Computed values

r2SCAN run on CaBi2ZrS6 (space group P2/c) finished: ΔH_f = -1.18 eV atom⁻¹
r2SCAN run on CsCuFe2Se3S (space group Pc) finished: ΔH_f = -0.70 eV atom⁻¹
r2SCAN run on CuIn2Si2N5 (space group C2) finished: ΔH_f = -0.54 eV atom⁻¹
PBEsol run on CoNiCu (space group P-3m1) finished: ΔH_f = 0.01 eV atom⁻¹
r2SCAN run on BaMnTaN3 (space group Pnma) finished: ΔH_f = -1.11 eV atom⁻¹
r²SCAN+rVV10 run on Co3Ga2 (space group P4/mmm) finished: ΔH_f = -0.15 eV atom⁻¹
r2SCAN run on InWO (space group P-3) finished: ΔH_f = -0.88 eV atom⁻¹
r²SCAN+rVV10 run on RuInAs2 (space group P21/c) finished: ΔH_f = -0.32 eV atom⁻¹
r²SCAN+U run on ZnInMoO4 (space group Imma) finished: ΔH_f = -1.82 eV atom⁻¹
r²SCAN+rVV10 run on Cs4SiTe4 (space group P-43m) finished: ΔH_f = -0.98 eV atom⁻¹
r2SCAN run on Mg2CrH8 (space group I-42m) finished: ΔH_f = -0.15 eV atom⁻¹
r²SCAN+U run on Zn2CoMnO4 (space group P3m1) finished: ΔH_f = -1.65 eV atom⁻¹
r2SCAN run on ScCr2Co (space group R3m) finished: ΔH_f = -0.04 eV atom⁻¹
r2SCAN run on Ba3Mo2As4 (space group P-43m) finished: ΔH_f = -0.77 eV atom⁻¹
r2SCAN run on Ba2Sr2MnFeWSbO12 (space group P42) finished: ΔH_f = -2.52 eV atom⁻¹
r²SCAN+rVV10 run on CoAu2Te5 (space group P21/m) finished: ΔH_f = -0.08 eV atom⁻¹